DFT results

K4ICl3 (Pm-3m), neutral K vacancy defect (next to 6 Cl), 32-atom cell / r²SCAN / theoretical widest gap near the Fermi level: 5.496 eV / theoretical gap between filled and empty levels: 0.000 eV
SiGe (Cm) / GGA-PBEsol / lattice constant a: 13.02 Å / lattice constant b: 3.933 Å / lattice constant c: 11.11 Å / density: 3.899 g/cm³ / mean distance to the nearest neighbour: 2.382 Å / β of the conventional cell: 115.2 °
Al4PN3 (P-43m), neutral P-on-Al antisite, 32-atom cell / GGA-PBEsol / mean outward shift of the defect site's first shell of neighbours: -0.130 Å / largest shift of a host atom: 0.259 Å
hexagonal close-packed lead (0001), 14.6 Å film / PET-OMat-S (machine-learned potential) / surface energy: 0.25 J/m2; vs experimental value: Pb (Fm-3m): mean surface energy 0.62 J/m² (high temperature, printed temperature unit doubtful)